Formula	Symmetry	Theory	Remark	E_f [eV/atom]
Sr6AlGa3As8	P1, #1	HSE06 hybrid DFT	-	-1.04
AgPd7Al	Imm2, #44	DFT-LDA	doubtful: it includes the strain energy of another functional's geometry	-0.28
Y2AgSe	Cmcm, #63	r²SCAN+SOC	doubtful: it includes the strain energy of another functional's geometry	-1.20
Sc3Zn4Al2	C2/m	r2SCAN meta-GGA	-	-0.47